Computed values

| Formula | Symmetry | Theory | Remark | Result |
|---|---|---|---|---|
| PbGe7 | Pmm2, orthorhombic | rSCAN | doubtful: it includes the strain energy of another functional's geometry | E_form 0.1 eV per atom |
| ordered Sc0.25Ga0.5Al0.25N | P3m1, trigonal | r²SCAN | - | computed Eg 2.9 eV |
| TiWN2 | R-3m, rhombohedral | PBEsol | - | average DOS within approximately ±0.2 eV of the Fermi level 0.541 states/eV per atom |
| Zn3Se2Te | P-3m1, trigonal | MS2 | doubtful: it includes the strain energy of another functional's geometry | E_form -0.3 eV per atom |